DFT results

We ran LAK on ordered RbCl$_{0.8}$I$_{0.2}$ in C2/m, #12 and found that its theoretical band-gap energy is 4.2 eV.
When the (100) face of barium strontium ruthenium oxide BaSrRu$_2$O$_6$ in I$\bar{4}$2m, #121 (11.1 Å thick film) is calculated with r²SCAN, the electronic density of states near the Fermi level (within about 0.2 eV) is 0.347 states/eV per atom, the spin polarisation of the electronic states near the Fermi level is -63.53 % and the maximum site-projected spin moment is 1.284 Bohr magnetons.
We ran HISS on a (010)-oriented monoclinic ferric arsenate surface in P2$_1$/c, #14 (12.2 Å thick film) (remark: not the ground state) and found that its ionization potential (IP) is 9.3 eV.
When K$_2$Se$_5$ (potassium pentaselenide) in C2/m, #12 is calculated with GW (G0W0@r2SCAN), the theoretical band-gap energy is 1.8 eV.
When Pd at the Cu position ($\mathrm{Pd_{Cu}}$) (next to 8 Cu and 4 Pt) in Pt$_2$AuCu$_5$ intermetallic in I4/mmm, #139 (substitution level 1/20) is calculated with LDA, the electronic density of states near the Fermi level (within about 0.4 eV) is 0.468 states/eV per atom.
We ran r2SCAN+rVV10 on Ni at the Zn position ($\mathrm{Ni_{Zn}}$) in orthorhombic zinc silicon nitride in Pna2$_1$, #33 (substitution level 1/8) and found that its net μ$_{spin}$ per cell is 2 Bohr magnetons and its maximum site-projected spin moment is 1.551 Bohr magnetons.
When Ag2SnSSe2 in Cmc21 is calculated with HSE06, the unit-cell parameter a is 12.78 Å, the lattice parameter b is 7.384 Å, the c-axis lattice parameter is 6.847 Å, the crystallographic density D$_x$ is 5.391 g/cm3, the average nearest-neighbour interatomic distance is 2.527 Å and the minimum interatomic distance is 2.484 Å.
We ran PBEsol on the (010) surface of FeSeS in P21/c (5.5 Å film) and found that its surface energy is 1.3 J/m².
We ran PET-OMat-S+D3(BJ) (machine-learned potential) on the gold indium telluride AuInTe$_2$ in Pccm, #49 (remark: doubtful: it relaxed to a cell whose proportions differ from the given one's by over 8%) and found that its lowest optical-branch frequency at the BZ center (negative for an imaginary mode) is 17.33 cm⁻¹.
We ran PBEsol on FeCo5Ni2 in I4/mmm and found that its average volume per atom is 11 Å³/atom.
We ran r²SCAN on Li substituting for Cd in Cu2CdGeSe4 in Pc (1 in 4) and found that its substitution energy E$_{sub}$ is -0.9 eV.
When the (101) face of Ca$_3$Pd$_2$ intermetallic in P4/mbm, #127 (14.5 Å thick film) is calculated with HISS, the workfunction is 2.9 eV.